| Crystal | Symmetry | Case | Functional | Result |
|---|---|---|---|---|
| Cs2SrCdCl6 | Fm-3m, No. 225 | - | PET-OMAD-S (machine-learned potential) | formation energy -1.93 eV per atom |
| Rh2NiInB | P4/mmm | - | r²SCAN+rVV10 | volume 13.0 Å³ per atom |
| Ta2Nb2AsN3 | Pmm2, No. 25 | - | HSEsol | theoretical band gap 0.38 eV |
| Ba4SrAu2S7O | Cm, No. 8 | -1.5% (100) biaxial strain | GGA-PBEsol | volume 25.0 Å³ per atom |